Q: What does RPBE ΔSCF on r²SCAN+rVV10 geometries give for a surface Cu atom (bonded to 8 Cu, and to C and Ru of the adsorbate; 0.1 Å above the adsorbate-free surface's top heavy atom) beside intact adsorbed Ru(EtCp)2 on uncovered (100) face of copper (adsorption density 0.99 nm⁻²) (remark: its lab check passed, but had no case like this; partly dissociated, with a bond stretched by over 18%)?
A: The core-level Cu 2p3/2 binding energy (from the Fermi level, calibrated to one measured line) is 932.82 eV and the core-level Cu 2p3/2 binding-energy shift (relative to the substrate's own line) is 0.01 eV.